First-principles data

Q: What does HSE06 (partly with r2SCAN force constants) + T-matrix and Boltzmann transport give for an interstitial magnesium atom (Mg_i) in beta-Si3N4 in No. 176 (q = +2, defect density 1×10²⁰ cm⁻³, without phonon-carrier scattering, orientational average) (remark: the same calculation in r2SCAN missed its lab check on dopants that give free carriers; the defect's scattering is probably a little low; this method makes the pure crystal's conductivity far too high; rough, as an atom is too loosely held to be harmonic)?
A: The lattice thermal conductivity κL at 200 K is 222 W/(m·K), the lattice thermal conductivity κL at 400 K is 106 W/(m·K) and the lattice thermal conductivity κL at 600 K is 68.7 W/(m·K).

Q: What does r2SCAN + T-matrix and Boltzmann transport give for an interstitial lithium atom (Li_i) in alpha-BeO (q = +1, defect density 1×10²⁰ cm⁻³, without phonon-carrier scattering, orientational average) (remark: this method missed its lab check on dopants that give free carriers; the defect's scattering is probably a little low)?
A: The lattice thermal conductivity κL at 200 K is 425 W/(m·K), the lattice thermal conductivity κL at 400 K is 168 W/(m·K) and the lattice thermal conductivity κL at 600 K is 108 W/(m·K).

Task: estimate the HSE06 (partly with r2SCAN force constants) + T-matrix and Boltzmann transport result for titanium replacing gallium (TiGa) in GaInZnO4 in No. 160 (ordered structure, charge state +1, phonon-carrier scattering neglected, defect concentration 1×10²⁰ cm⁻³, directionally averaged) (remark: the same calculation in r2SCAN missed its lab check on dopants that give free carriers; the defect's scattering is probably a little low; the real, disordered material conducts heat much less well).
Answer: lattice thermal conductivity κL at 200 K 42.7 W/(m·K), lattice thermal conductivity κL at 400 K 17.4 W/(m·K) and lattice thermal conductivity κL at 600 K 10.9 W/(m·K)

Q: What does HSE06 (partly with r2SCAN force constants) + T-matrix and Boltzmann transport give for antimony replacing gallium (SbGa) in monoclinic Ga2O3 (Ga(oct) site, charge state 0, [defect] = 1 × 10²⁰ cm⁻³, directional average) (remark: the same calculation in r2SCAN missed its lab check)?
A: The lattice thermal conductivity κL at 200 K is 18.6 W/(m·K), the lattice thermal conductivity κL at 400 K is 9.57 W/(m·K) and the lattice thermal conductivity κL at 600 K is 6.62 W/(m·K).

Q: What does HSE06 (partly with r2SCAN force constants) + T-matrix and Boltzmann transport give for silicon replacing gallium (SiGa) in GaP (charge +1, defect conc. 1E20 cm-3, w/o free-carrier scattering) (remark: the same calculation in r2SCAN missed its lab check on dopants that give free carriers; the defect's scattering is probably a little low)?
A: The lattice thermal conductivity κL at 200 K is 114 W/(m·K), the lattice thermal conductivity κL at 400 K is 58.5 W/(m·K) and the lattice thermal conductivity κL at 600 K is 38.6 W/(m·K).

Q: What does PBEsol (partly with r2SCAN force constants) + T-matrix and Boltzmann transport give for arsenic replacing oxygen (AsO) in ZnO (uncharged, 1 unpaired spin per defect, 1×10^20 defects per cm³, mean over directions) (remark: the same calculation in r2SCAN missed its lab check; leaves out scattering by the defect's spin or reorientation; sensitive to a small gap between the defect's levels)?
A: The lattice thermal conductivity κL at 200 K is 32.1 W/(m·K), the lattice thermal conductivity κL at 400 K is 18.2 W/(m·K) and the lattice thermal conductivity κL at 600 K is 12.5 W/(m·K).

Task: estimate the r2SCAN + T-matrix and Boltzmann transport result for nitrogen replacing germanium (NGe) in zinc-blende Ge0.5Si0.5 in No. 216 (ordered structure, charge state -1, off-center N, free-carrier scattering neglected, defect concentration 1 × 10²⁰ cm⁻³) (remark: this method missed its lab check on dopants that give free carriers; the real, disordered material conducts heat much less well; its structure depends on the supercell's size).
Answer: lattice thermal conductivity κL at 200 K 39.4 W/(m·K), lattice thermal conductivity κL at 400 K 25.4 W/(m·K) and lattice thermal conductivity κL at 600 K 20.2 W/(m·K)

Q: What does HSE06 (partly with r2SCAN force constants) + T-matrix and Boltzmann transport give for substitutional vanadium in C in No. 227 (1 × 10^20 defects per cm^3, each with charge -1 and 2 unpaired electrons, no phonon scattering by free carriers) (remark: the same calculation in r2SCAN missed its lab check on dopants that give free carriers; leaves out scattering by the defect's spin or reorientation; from a small supercell, whose images affect the defect strongly)?
A: The lattice thermal conductivity κL at 200 K is 1010 W/(m·K), the lattice thermal conductivity κL at 400 K is 514 W/(m·K) and the lattice thermal conductivity κL at 600 K is 445 W/(m·K).

Q: What does PBEsol (partly with r2SCAN force constants) + T-matrix and Boltzmann transport give for carbon replacing oxygen (CO) in alpha-Al2O3 in No. 167 (q = -2, defect density 1×10²⁰ cm⁻³, without phonon-carrier scattering, orientational average) (remark: the same calculation in r2SCAN missed its lab check on dopants that give free carriers; the defect's scattering is probably a little low; the change in the bonds probably reaches beyond the atoms calculated)?
A: The lattice thermal conductivity κL at 200 K is 55.8 W/(m·K), the lattice thermal conductivity κL at 400 K is 22.6 W/(m·K) and the lattice thermal conductivity κL at 600 K is 14.8 W/(m·K).

Q: What does HSE06 (partly with r2SCAN force constants) + T-matrix and Boltzmann transport give for phosphorus replacing arsenic (PAs) in cubic BAs in No. 216 (neutral, defect concentration 1 × 10²⁰ cm⁻³) (remark: the same calculation in r2SCAN missed its lab check)?
A: The lattice thermal conductivity κL at 200 K is 377 W/(m·K), the lattice thermal conductivity κL at 400 K is 230 W/(m·K) and the lattice thermal conductivity κL at 600 K is 178 W/(m·K).

Task: estimate the PBEsol (partly with r2SCAN force constants) + T-matrix and Boltzmann transport result for Au on Si's site in diamond cubic Si in Fd-3m (charge +1, no free-carrier scattering, 1e20 defects/cm³) (remark: the same calculation in r2SCAN missed its lab check on dopants that give free carriers; rough, as its electronic state depends on the k-points; the force constants are rough; sensitive to a small gap between the defect's levels).
Answer: lattice thermal conductivity κL at 200 K 30.6 W/(m·K), lattice thermal conductivity κL at 400 K 22.9 W/(m·K) and lattice thermal conductivity κL at 600 K 18.1 W/(m·K)

Q: What does r2SCAN + T-matrix and Boltzmann transport give for S on P's site in zinc-blende InP in F-43m (charge +1, no free-carrier scattering, 1e20 defects/cm³) (remark: this method missed its lab check on dopants that give free carriers; the defect's scattering is probably a little low)?
A: The lattice thermal conductivity κL at 200 K is 69.1 W/(m·K), the lattice thermal conductivity κL at 400 K is 33.3 W/(m·K) and the lattice thermal conductivity κL at 600 K is 20.4 W/(m·K).

Q: What does PBEsol (partly with r2SCAN force constants) + T-matrix and Boltzmann transport give for carbon replacing arsenic (CAs) in InAs (charge -1, defect conc. 1E20 cm-3, w/o free-carrier scattering) (remark: the same calculation in r2SCAN missed its lab check on dopants that give free carriers; the defect's scattering is probably a little low; the host's gap nearly or wholly closes in this functional)?
A: The lattice thermal conductivity κL at 200 K is 23.1 W/(m·K), the lattice thermal conductivity κL at 400 K is 11.3 W/(m·K) and the lattice thermal conductivity κL at 600 K is 7.16 W/(m·K).

Task: estimate the r2SCAN + T-matrix and Boltzmann transport result for interstitial B in zinc-blende GaAs in F-43m (charge +1, no free-carrier scattering, 1e20 defects/cm³) (remark: this method missed its lab check on dopants that give free carriers; the defect's scattering is probably a little low).
Answer: lattice thermal conductivity κL at 200 K 29.7 W/(m·K), lattice thermal conductivity κL at 400 K 17.4 W/(m·K) and lattice thermal conductivity κL at 600 K 12.4 W/(m·K)

Task: estimate the r2SCAN + T-matrix and Boltzmann transport result for an interstitial carbon atom (C_i) in zinc-blende BP in No. 216 (defect charge +1, spin moment 1 μB, 1×10²⁰ defects per cm³, phonon-electron scattering not included) (remark: this method missed its lab check on dopants that give free carriers; leaves out scattering by the defect's spin or reorientation).
Answer: lattice thermal conductivity κL at 200 K 320 W/(m·K), lattice thermal conductivity κL at 400 K 148 W/(m·K) and lattice thermal conductivity κL at 600 K 104 W/(m·K)

Task: estimate the r2SCAN + T-matrix and Boltzmann transport result for gold replacing tin (AuSn) in cassiterite (SnO2) (q = +1, defect density 1×10²⁰ cm⁻³, without phonon-carrier scattering, orientational average) (remark: this method missed its lab check on dopants that give free carriers; the defect's scattering is probably a little low).
Answer: lattice thermal conductivity κL at 200 K 61.2 W/(m·K), lattice thermal conductivity κL at 400 K 29.2 W/(m·K) and lattice thermal conductivity κL at 600 K 19.1 W/(m·K)